[r²SCAN] Hf_Si near the o-phase Hf₀.₅Zr₀.₅O₂(100)/amorphous SiO₂ heterointerface, interface 2, depth 2.1 Å into a-SiO₂, 4 oxygen neighbors (remark: one site in one model; includes a wider rearrangement of the stack; involves a charge at which the stack's own anions bond to each other; not converged with the cell's size; its depth differs with its charge; the same calculation in HSE06 missed its lab check): transition level above valence band of orthorhombic Hf0.5Zr0.5O2 (+2/0) = 0.96 eV